{"compound": "half-Heusler SnNiTi", "space_group": "F-43m, No. 216", "method": "SevenNet-0+D3(BJ) (machine-learned potential)", "formation energy from the elements [eV per atom]": -0.6}
{"compound": "chalcopyrite AlAgTe₂", "method": "PBEsol", "elastic constant C33 [GPa]": 63.58, "elastic constant C44 [GPa]": 24.11, "polycrystalline Poisson's ratio ν (Hill average)": 0.343, "polycrystalline longitudinal sound velocity [km s⁻¹]": 3.701, "isotropic aggregate VS [km s⁻¹]": 1.810, "θD^el [K]": 195.3}
{"compound": "Y2ScGaN4", "space_group": "R-3m", "method": "r²SCAN", "lowest zone-centre optic mode frequency (negative when imaginary) [cm⁻¹]": 69.91}
{"compound": "orthorhombic CdCsClI₂", "space_group": "Pmmm, No. 47", "system": "at the lattice parameters of CsPbClI₂", "method": "HSE06@PBE", "theoretical E_gap [eV]": 2.3}
{"compound": "Sr2BiNbO6", "space_group": "P4/mmm", "method": "PBE", "remark": "doubtful: it includes the strain energy of another functional's geometry", "formation energy from the elements [eV per atom]": -2.2}
{"compound": "monoclinic ordered Hf₀.₅Zr₀.₅O₂", "space_group": "P2₁/m, No. 11", "system": "(010)-plane biaxial strain: +2.4%", "method": "PBE", "lattice parameter a [Å]": 5.373, "cell parameter along the b axis [Å]": 3.542, "c lattice constant [Å]": 7.389, "crystallographic density Dx [g/cm^3]": 7.881, "mean NN distance [Å]": 2.064, "smallest first-neighbour distance of hafnium [Å]": 2.056}
{"compound": "tetragonal ordered Hg₀.₅Zn₀.₅Te", "space_group": "P-4m2, No. 115", "system": "ε_[001] = -1.5%, uniaxial", "method": "PBE", "total energy per atom referenced to zero strain [meV per atom]": 0.719, "σ (uniaxial, tension positive) [GPa]": -0.426}
{"compound": "monoclinic Ta₂CoO₆", "space_group": "C2/m, No. 12", "system": "(001)-plane biaxial strain: -0.8%", "method": "PBEsol", "first-shell Ta bond distance (max.) [Å]": 2.302, "strain perpendicular to the (001) plane [%]": 0.759}
{"compound": "tetragonal ordered Sn₀.₅Si₀.₅C", "space_group": "P-4m2, No. 115", "system": "+3% biaxial strain in (110), no Poisson relaxation", "method": "PBEsol", "lowest zone-centre optic mode frequency (negative when imaginary) [cm⁻¹]": 225.7}
{"compound": "trigonal Al₂BN₃", "space_group": "P3m1, No. 156", "system": "external pressure of 6 GPa", "method": "r²SCAN", "ΔV/V [%]": -2.371}
{"compound": "orthorhombic Na₂GeO₃", "space_group": "Cmc2₁, No. 36", "system": "(001)-plane biaxial strain: +1.5%", "method": "PBEsol", "first-shell O bond distance (max.) [Å]": 1.836, "strain perpendicular to the (001) plane [%]": -1.205}
{"compound": "monoclinic LiYO2", "space_group": "P21/c", "system": "+1.2% biaxial strain in the (001) plane", "method": "HSE06@PBE", "theoretical E_gap [eV]": 5.7}